First-principles data

| Formula | Space group | Case | Functional | Remark | Result |
|---|---|---|---|---|---|
| SrYAgTe$_{2}$S | Cmcm, no. 63 | n-type carriers | r2SCAN + SOC | The undoped crystal's own electrons and holes change the coefficient by 10 μV/K or more up to 10¹⁸ per cm³ at 900 K, and the second set's often at heavier doping and lower temperature too. Those values hang on the gap, and on giving electrons and holes the same relaxation time. r2SCAN usually makes a gap too narrow. HSE06 gives these bands a gap of 1.39 eV | Seebeck coefficient (1e+18 cm⁻³ doping, 600 K) -517 uV/K; Seebeck coefficient (1e+19 cm⁻³ doping, 600 K) -322 uV/K; Seebeck coefficient (1e+20 cm⁻³ doping, 600 K) -147 uV/K; Seebeck coefficient (1e+21 cm⁻³ doping, 600 K) -51 uV/K |
| Mg$_{6}$PdO$_{8}$ | Fm$\bar{3}$m, no. 225 | n-type carriers | r2SCAN + SOC | - | Seebeck coefficient (1e+18 cm⁻³ doping, 300 K) -568 uV/K; Seebeck coefficient (1e+19 cm⁻³ doping, 300 K) -371 uV/K; Seebeck coefficient (1e+20 cm⁻³ doping, 300 K) -184 uV/K; Seebeck coefficient (1e+21 cm⁻³ doping, 300 K) -54 uV/K |